Formula & Symmetry & Method & Result \\
\hline
SrAg2Al2 & P4/nmm & r2SCAN & density 5.398 g/cm³; mean distance to the nearest neighbour 2.800 Å; lattice constant a 4.448 Å; lattice constant c 11.11 Å; mean distance from the Al site to its first shell of neighbours 2.654 Å \\
ClINiO2Sr2 & I4mm, No. 107 & r2SCAN & density 4.898 g/cm³; mean distance to the nearest neighbour 2.487 Å; lattice constant a 3.947 Å; lattice constant c 18.64 Å; mean distance from the Ni site to its 4 nearest neighbours 1.974 Å \\
CaCoF6 & R-3m, No. 166 & r2SCAN & density 3.784 g/cm³; mean distance to the nearest neighbour 1.928 Å; lattice constant a 6.925 Å; lattice constant c 6.751 Å; mean distance from the Ca site to its 12 nearest neighbours 2.613 Å \\
Li2Pd3Sr & P6/mmm, No. 191 & r2SCAN & density 6.602 g/cm³; mean distance to the nearest neighbour 2.663 Å; lattice constant a 5.530 Å; lattice constant c 3.996 Å; mean distance from the Li site to its 6 nearest neighbours 2.557 Å \\